First-principles data

With ωB97X-D3(BJ), we obtain for the gas-phase protolysis RhH(CO)4 + HCl → RhCl(CO)4 + H2 an entropy of reaction at 298 K and 1 bar of -20.4 J/(mol K) and a ΣZPE(products) − ΣZPE(reactants) of -9.6 kJ mol⁻¹.
With r2SCAN, we obtain for a N substitutional on O complexed with Cu at an interstitial site (N_O–Cu_i) in monoclinic hafnia (in its lowest form at each charge) (remark: the supercell may bias an open shell's anisotropy; not checked against measurements) a sensitivity of the defect formation energy to biaxial tensile strain in the (001) plane, charge state +1, electron chemical potential at the VBM of -156 meV/% and a strain derivative of the defect formation energy under uniaxial tension along [100], charge state +1, Fermi level at the VBM of -73 meV/%.
Calculations on the uncharged aqueous species [Ce(OH)3(H2O)3] (distorted octahedral, doublet) with ωB97M-V/SMD//B3LYP-D4 with no outer waters yield an energy of the highest occupied molecular orbital of -7.684 eV, a LUMO level (possibly a diffuse orbital) of 0.398 eV, a ΔE_solv (continuum model) of -265.4 kJ mol⁻¹ and a total dipole moment of 16.13 D.
With DD-PBE0 on HSE06 geometries, we obtain for C on O's site next to N on O's site in α-Al2O3 (space group R-3c) (charge +2, spin 1/2, about C1 symmetry, nucleus: Al with 4 O at 1.78 to 2.06 Å, 1 N at 1.97 Å and 1 C at 2.14 Å, 2.14 Å from the atom with the most spin) (remark: the isotropic part lacks core polarization) a ²⁷Al isotropic hyperfine coupling constant of -7.42 MHz and an axial part b of the aluminum-27 hyperfine interaction (A∥ = A_iso + 2b) of 4.43 MHz.